Calculated properties

Ga8Ir3Lu3 (space group No. 71) by r2SCAN -> nearest-neighbour Ga–Ga distance 2.49 Å, NN Ir–Ga separation 2.54 Å, NN Lu–Ir separation 2.90 Å, NN Lu–Ga separation 2.98 Å
RaIrF6 (space group R-3) by r2SCAN -> magnetization M 0.12 μB per atom
PuCuCsS3 (space group No. 63) by r2SCAN+rVV10 -> average QTAIM atomic volume of Cs 35.9 Å^3, average QTAIM atomic volume of Cu 13.3 Å^3, average QTAIM atomic volume of Pu 18.5 Å^3, average QTAIM atomic volume of S 29.1 Å^3
Zn2Sr2O2TeSe (space group No. 156) by r2SCAN -> Vzz(Te) -1.37 ×10²¹ V/m², EFG asymmetry (Te) 0.00, Vzz(Se) -11.7 ×10²¹ V/m², EFG asymmetry (Se) 0.00